Within DFT (PBEsol), Mg2Cd3ZnSe6 (P-4m2) is found to have an electron band mass of 0.11 m_0.
Cu2HgCl3I (P1) was studied in DFT (LDA) (remark: doubtful: the gap is so narrow that the bands may be inverted), where its electron band mass equals 0.20 m_0.
Within DFT (PBEsol), AlB4N5 (I-4) is found to have an electron band mass of 0.41 m_0.
PdPtTe2O6 (P-1) was studied in mBJ, where its electron band mass equals 0.94 m_0.
Within vdW-DF-cx, ordered LiGaSe0.5Te1.5 (C2) is found to have an electron band mass of 0.23 m_0.
ordered Mg0.8Zn0.2S0.8Te0.2 (Imm2) was studied in GAM, where its electron band mass equals 0.27 m_0.
AgSnGaF6 (P3) was studied in r2SCAN+rVV10 (remark: doubtful), where its electron band mass equals 1.28 m_0.
Within DFT (PBEsol), Ac4N2Se2O (Cm) (remark: doubtful) is found to have an electron band mass of 0.89 m_0.